DFT results

Q: What does transition-state theory on rev-vdW-DF2//r2SCAN+rVV10 give for the etch step (*Si)(*SiH)2SiBr + HF(g) → (*Si)(*SiH)SiBrF + *SiH2 (HF breaking the Si-Si chain bond) on H-covered Si(110) with one adatom bound to each topmost Si (simulation box with 1.25 nm² in-plane area) (remark: r2SCAN+rVV10 missed its lab check on barriers)?
A: The log₁₀ of the barrier-crossing rate (s⁻¹ per free site) from the gas phase at 25 °C and 1 Torr is -27.8, the log₁₀ of the barrier-crossing rate (s⁻¹ per free site) from the gas phase at 250 °C and 1 Torr is -14.6, the log₁₀ of the barrier-crossing rate (s⁻¹ per free site) from the gas phase at 600 °C and 1 Torr is -7.5, the log₁₀ of the surface reaction rate constant k (s⁻¹) from the adsorbed state at 25 °C is -22.1 and the log₁₀ of the surface reaction rate constant k (s⁻¹) from the adsorbed state at 250 °C is -7.6.

Task: estimate the transition-state theory on ωB97M-V//r2SCAN+rVV10 with a CCSD(T) cluster correction result for the etch step (*O)2SiF(OH) + HF(g) → (*O)SiF2(OH) + *OH (HF breaking the Si-O back bond) on hydroxylated (0001) surface of α-quartz SiO₂ with 9.7 geminal silanol groups nm⁻² (periodic surface cell, 1.44 nm² in area) (remark: r2SCAN+rVV10 missed its lab check on barriers).
Answer: log10 r (r in s⁻¹ per free site) from the gas phase at 1 Torr, 25 °C -20.0, log10 r (r in s⁻¹ per free site) from the gas phase at 1 Torr, 250 °C -10.4, log10 r (r in s⁻¹ per free site) from the gas phase at 1 Torr, 600 °C -5.2, log10 k (k in s⁻¹) at 25 °C, starting from the adsorbed state -16.9, log10 k (k in s⁻¹) at 250 °C, starting from the adsorbed state -4.3 and log10 k (k in s⁻¹) at 600 °C, starting from the adsorbed state 2.4

Task: estimate the transition-state theory on HSE06-D3(BJ)//r2SCAN+rVV10 result for the reaction SiH3CH3(g) → SiH3* + CH3* (dissociative adsorption; SiH3 goes to the Ge atom and CH3 to the Si atom) at neighbouring atoms of two dimers in one row (bare Si and bare Ge) on H-terminated Si(001)-(2×1) except at the reaction site (slab model with a 2.36 nm² lateral cell) (remark: r2SCAN+rVV10 missed its lab check on barriers).
Answer: log10 r (r in s⁻¹ per free site), from the gas phase at 1 Torr and 400 °C -2.2, log10 r (r in s⁻¹ per free site), from the gas phase at 1 Torr and 600 °C -1.2, log10 r (r in s⁻¹ per free site), from the gas phase at 1 Torr and 800 °C -0.6, log10 r (r in s⁻¹ per free site), from the gas phase at 1 Torr and 1000 °C -0.2, log10 k (s⁻¹) for barrier crossing from the adsorbed state, 400 °C 4.2 and log10 k (s⁻¹) for barrier crossing from the adsorbed state, 600 °C 6.0